| compound | method | remark | barrier to pass through the sheet from its deepest site [eV] |
|---|---|---|---|
| Nb (single atom) / free-standing pristine 1L 1H-MoSe₂ | RPBE on r²SCAN+rVV10 geometries | not checked against measurements; assumes that the spin changes freely; a lower state that displaces an atom of the sheet isn't counted | 1.66 |